First-principles data

With PBE0-D3(BJ)//ωB97X-D3(BJ), we obtain for the homogeneous gas reaction in which TaF5 and AlI3 swap ligands to yield TaF4I and AlFI2 (remark: not checked against measurements) an enthalpy change of the reaction at 298 K of 18.6 kJ mol⁻¹.
With CCSD(T)//PBE0-D3(BJ), we obtain for the gas-phase reaction Al(N(CH3)2)2(MeCp) → Al(MeCp) + CH3N(CH3)N(CH3)CH3 (remark: not checked against measurements) a reaction enthalpy ΔrH at T = 298 K of 264.2 kJ mol⁻¹.